DFT results

| compound | symmetry | method | result |
|---|---|---|---|
| K2AgAuSeS | Cm | r2SCAN | mean distance from S to its 3 nearest neighbours 2.488 Å; mean distance from Se to its 3 nearest neighbours 2.639 Å |
| Al4 S5 Se1 | Cm | r2SCAN+D3(BJ) | mean distance from S to its 3 nearest neighbours 2.361 Å; mean distance from Se to its 3 nearest neighbours 2.411 Å |
| Bi2 In2 S3 Te3 | Pm | rVV10 | mean distance from S to its 3 nearest neighbours 2.783 Å; mean distance from Te to its 3 nearest neighbours 3.027 Å |
| Bi2 Cl1 S3 Sc1 Se1 | Cm | PBEsol | mean distance from S to its 3 nearest neighbours 2.629 Å; mean distance from Se to its 3 nearest neighbours 2.739 Å |
| Ni5S8 | C2/m | r2SCAN | mean distance from S to its 3 nearest neighbours 2.240 Å |
| Mo4 S3 Te5 | Cm | r2SCAN+rVV10 | mean distance from S to its 3 nearest neighbours 2.433 Å |
| Pt1 S5 Se1 Sn1 Zr1 | Cm | r2SCAN+rVV10 | mean distance from S to its 3 nearest neighbours 2.531 Å; mean distance from Se to its 3 nearest neighbours 2.570 Å |
| ScBi2Se2S2Cl | Cm | PBEsol | mean distance from S to its 3 nearest neighbours 2.633 Å; mean distance from Se to its 3 nearest neighbours 2.744 Å |
| La5 N1 O2 S3 Se1 | Cm | r2SCAN | mean distance from S to its 3 nearest neighbours 2.969 Å; mean distance from Se to its 3 nearest neighbours 3.012 Å |
| Nb1 S1 Se5 Sn2 | Cm | r2SCAN+D3(BJ) | mean distance from S to its 3 nearest neighbours 2.549 Å; mean distance from Se to its 3 nearest neighbours 2.689 Å |
| Cr2 S6 Ti1 | C2/m | rVV10 | mean distance from S to its 3 nearest neighbours 2.394 Å |
| AlTaSe3S | C2/m | r2SCAN+D3(BJ) | mean distance from S to its 3 nearest neighbours 2.413 Å; mean distance from Se to its 3 nearest neighbours 2.572 Å |
| Pt2 S3 Se5 Zr2 | Pm | r2SCAN+rVV10 | mean distance from S to its 3 nearest neighbours 2.472 Å |
| Mo4 S1 Se2 Te5 | Cm | r2SCAN+rVV10 | mean distance from S to its 3 nearest neighbours 2.437 Å; mean distance from Se to its 3 nearest neighbours 2.552 Å |
| Nb2 Pd1 S6 | C2/m | r2SCAN+D3(BJ) | mean distance from S to its 3 nearest neighbours 2.467 Å |
| ZrTiSe2S2 | P2/m | r2SCAN+D3(BJ) | mean distance from S to its 3 nearest neighbours 2.488 Å |
| Pt3 S2 Se3 Te1 | Cm | r2SCAN+D3(BJ) | mean distance from S to its 3 nearest neighbours 2.416 Å; mean distance from Se to its 3 nearest neighbours 2.516 Å |
| S5 Te1 W3 | Cm | r2SCAN+D3(BJ) | mean distance from S to its 3 nearest neighbours 2.409 Å |
| Ag2 O6 S1 Te1 | Cm | r2SCAN+D3(BJ) | mean distance from S to its 3 nearest neighbours 1.523 Å; mean distance from Te to its 3 nearest neighbours 1.876 Å |
| MoPt2Se4STe | P1 | r2SCAN+rVV10 | mean distance from S to its 3 nearest neighbours 2.388 Å |
| Cr1 S2 Sb3 Se6 | C2/m | r2SCAN+rVV10 | mean distance from S to its 3 nearest neighbours 2.547 Å; mean distance from Se to its 3 nearest neighbours 2.686 Å |
| Cu1 Hf1 In1 S3 | P2$_{1}$/m | r2SCAN | mean distance from S to its 3 nearest neighbours 2.472 Å |
| Al8 C2 O3 S5 | P1 | HSE06 | mean distance from S to its 3 nearest neighbours 2.283 Å |
| Mo1 S5 Se3 W2 Zr1 | Pm | r2SCAN+D3(BJ) | mean distance from S to its 3 nearest neighbours 2.441 Å; mean distance from Se to its 3 nearest neighbours 2.581 Å |